| Crystal | Case | Theory | Remark | Mean static dielectric constant at fixed strain | ε11^S (static, a = long axis) | Static relative permittivity εr along the b axis at constant strain | low-frequency dielectric constant along [001], the polar axis, at constant strain |
|---|---|---|---|---|---|---|---|
| Pca2₁ ZrO2 with 9.38% Cd on cation sites, compensated by vacancies on 4.69% of O sites | stress-free, one quasi-random Zr29Cd3O61 cell | PBEsol | the polar phase is strongly distorted; linear only in small fields | 33.3 | 26.0 | 29.9 | 44.0 |